Calculated properties

Si dangling bond (two O neighbors and one Si neighbor) near the interface between SiO$_{2}$ and Si$_{0.75}$Ge$_{0.25}$(110) pseudomorphically strained to Si, 1.4 Å into the amorphous SiO2 from interface 1, total charge 0, reaction: Si• + NH3 → Si-NH2 + H / r2SCAN+rVV10 (remark: one path at one site in one model; the bonds that change differ from those named; the released atom ends up bonded, not free; only one step of a longer route, starting from an intermediate; not checked against measurements) / TS energy referenced to the separated reactants, neutral dangling bond and gas-phase NH$_{3}$: 0.07 eV